Computed values

Task: estimate the r2SCAN+rVV10 result for an O atom (in a molecule with no bond to the surface; bonded to C and Hf; one of 4 alike) of intact adsorbed Hf(OMe)4 on α-cristobalite SiO₂ (101) with a trimethylsiloxy grafting density of 2.4 nm⁻² and a surface OH density of 2.4 nm⁻² (coverage 0.61 per nm²) (remark: one of several forms of this termination).
Answer: bond length O-C 1.39 Å, bond length O-Hf 1.92 Å and height above the adsorbate-free surface's top heavy atom 1.7 Å

Q: What does r2SCAN+rVV10 give for an O atom (in C2H3O2; bonded to C; accepting an H bond from O) of reacted acetic acid (split into C2H3O2 (on Al) and H (on O)) on bare amorphous Al2O3 (coverage 0.90 per nm²) (remark: one small patch, and a learned potential made the glass; other products may be lower)?
A: The bond length O-C is 1.23 Å, the hydrogen-bond length from H to its acceptor (accepted from O) is 1.58 Å and the height above the adsorbate-free surface's top heavy atom is 2.5 Å.

Task: estimate the r2SCAN+rVV10 result for an O atom (bonded to C; one of 2 alike) of intact adsorbed Co(CO)3(NO) on amorphous HfO₂ surface at a coverage of 6.7 OH per nm² (coverage 0.84 per nm²) (remark: one small patch, and a learned potential made the glass).
Answer: bond length O-C 1.14 Å and height above the adsorbate-free surface's top heavy atom 2.1 Å

Task: estimate the r2SCAN+rVV10 result for an O atom (bonded to C, and to Zr of the surface) of intact adsorbed W(CO)6 on hydroxylated monoclinic ZrO₂(1̄11) surface (4.5 bridging OH/nm²) (coverage 0.75 per nm²).
Answer: bond length O-C 1.15 Å, bond length O-Zr (to the surface) 2.61 Å and height above the adsorbate-free surface's top heavy atom 0.9 Å

Task: estimate the r2SCAN+rVV10 result for an O atom (in C5H7O2; bonded to C, and to 3 W of the surface) of the adsorbed product of the step Cu(acac)2 → Cu(acac)* + acac* on clean W(110) (coverage 0.88 per nm²) (remark: the product may have lower forms).
Answer: bond length O-C 1.45 Å, shortest bond length O-W (to the surface) 2.14 Å, longest bond length O-W (to the surface) 2.35 Å and height above the adsorbate-free surface's top heavy atom 1.5 Å